At the MACE-MPA-0 (machine-learned potential) level, PbGeCSi (space group No. 156) shows an elastic tensor component C44 of 9.85 GPa, a Poisson's ratio from the Hill-averaged bulk and shear moduli of 0.360, a longitudinal sound speed in the polycrystalline material of 3.734 km/s, a transverse sound velocity vt of the polycrystalline aggregate of 1.746 km/s and a θD from the mean sound velocity of 215.7 K. At the PET-OMat-S (machine-learned potential) level, In2PAs (space group No. 122) shows an elastic tensor component C44 of 38.39 GPa, a Poisson's ratio from the Hill-averaged bulk and shear moduli of 0.267, an empirical Vickers hardness estimate of 4.370 GPa, a longitudinal sound speed in the polycrystalline material of 4.279 km/s, a transverse sound velocity vt of the polycrystalline aggregate of 2.412 km/s and a θD from the mean sound velocity of 263.1 K. At the PET-OMat-S (machine-learned potential) level, AlVC2 (space group P63mc) shows an elastic tensor component C44 of 68.53 GPa. According to PET-OMAD-S (machine-learned potential), ZrSiC2 (space group No. 186) has an elastic tensor component C44 of 27.91 GPa. At the MACE-MPA-0 (machine-learned potential) level, TiCrC2 (space group No. 166) shows an elastic tensor component C44 of 198.1 GPa, a Poisson's ratio from the Hill-averaged bulk and shear moduli of 0.247, a longitudinal sound speed in the polycrystalline material of 9.303 km/s, a transverse sound velocity vt of the polycrystalline aggregate of 5.389 km/s and a θD from the mean sound velocity of 859.0 K. According to EAM (force field), FeCo2Pt3 (space group No. 123) has an elastic tensor component C44 of 94.51 GPa. According to PET-MAD-S 1.6 (machine-learned potential), In2GaAl2Sb5 (space group No. 160) has an elastic tensor component C44 of 21.27 GPa. At the PET-OMAD-S (machine-learned potential) level, IrCuAl4 (space group No. 166) shows an elastic tensor component C44 of 37.29 GPa, a Poisson's ratio from the Hill-averaged bulk and shear moduli of 0.325, a longitudinal sound speed in the polycrystalline material of 5.170 km/s, a transverse sound velocity vt of the polycrystalline aggregate of 2.630 km/s and a θD from the mean sound velocity of 346.4 K.